Simulation summary

TiNbO$_4$(010) slab in Cmmm, no. 65, 6.8 Å film; DFT (PBEsol); electronic density of states near the Fermi level (within about 0.2 eV): 0.681 states/eV per atom
ordered Cd$_{0.5}$Zn$_{0.5}$O(11$\bar{2}$0) slab in R3m, no. 160, 5.0 Å film; DFT-LDA; IP: 5.95 eV
RuCoAl$_2$(110) slab in P4/mmm, no. 123, 8.2 Å film; DFT (PBEsol); γ$_{surf}$: 2.50 J/m²
TaNb2Ge6 in C222; PBE+rVV10L (remark: doubtful: it includes the strain energy of another functional's geometry); formation energy per atom: -0.36 eV per atom
TiWBSe in P$\bar{6}$m2, no. 187, neutral W monovacancy (VW), 32-atom cell; DFT (PBEsol); mean radial displacement of the defect's first coordination shell (positive outward): -0.050 Å; maximum change in position of a host atom: 0.131 Å
rock salt ScN in Fm$\bar{3}$m, no. 225; DFT (PBE); electronic density of states near the Fermi level (within about 0.4 eV): 0.034 states/eV per atom
TaWN$_2$ in Pmm2, no. 25; r2SCAN meta-GGA; electronic density of states near the Fermi level (within about 0.4 eV): 0.385 states/eV per atom
3R-MoS2 in R3m, sheet, 2 layers; DFT (PBE); computed band gap: 1.19 eV